Calculations on the etch step (*O)3Si(CH3) + HF(g) + HF(g) → (*O)2SiF(CH3) + *OH + HF(g) (HF breaking the Si-O back bond, with a second HF as the proton's relay) on SiO₂ (amorphous, Si-CH₃ coverage 4.1 nm⁻²) (four-coordinate Si site, Si-O = 1.61/1.64/1.66 Å and Si-C = 1.84 Å in the initial state, 1.66 Å bond dissociates, 1.45 nm² periodic cell) with HSE06-D3(BJ)//r²SCAN+rVV10 with a CCSD(T) cluster correction (remark: not checked against measurements; one patch of a glass that a learned potential made; one site of one small amorphous model) yield a combined adsorption energy E_ads of both molecules in the pre-reaction complex (negative if favourable) of -0.80 eV.